Measurements on unstrained MnS (α, Fm-3m) find an ordered moment of 5 μB (for Mn, 4.2 K). With r2SCAN+rVV10, we obtain for MnS (I-4m2) (+2% biaxial strain in the (001) plane, other dimensions held) a maximum spin magnetic moment on a single atom of 4.292 μ_B.
Calculations on hexagonal Ge1 Mn4 O7 (P63) with PBE+U yield a maximum spin magnetic moment on a single atom of 4.590 μ_B.